First-principles data

PET-OMat-S (machine-learned potential) predicts that Cd4S3Se [Amm2] ([010] axis strained by +3%, remaining dimensions unchanged) has an E_strained − E_unstrained of 5.805 meV/atom and a uniaxial tensile stress (negative in compression) of 2.248 GPa.
SevenNet-0+D3(BJ) (machine-learned potential) predicts that 1T-HfSe2 [P-3m1] (+0.75% biaxial strain in the (0001) plane) (remark: without LO-TO splitting) has a highest optical phonon frequency at Γ of 201 cm^-1.